aqueous half-reaction [WO(OH)(H2O)4]²⁺ + e⁻ ⇌ [W(OH)3(H2O)3]⁺; LC-ωPBE-D3(BJ)/SMD//B3LYP-D4 with no outer waters and a literature proton hydration energy (remark: the same calculation in ωB97M-V/SMD missed its lab check; the method's mean absolute error on like measurements is 0.44 V); E° vs SHE -0.22 V